DFT-r2SCAN predicts that Mn4Al3B2 [Cmmm] has a mass density of 5.12 g/cc, a formation energy with respect to competing phases of 40 meV per atom, a cohesive energy of 4.34 eV/atom and a D(E_F) of 0.35 per eV per atom.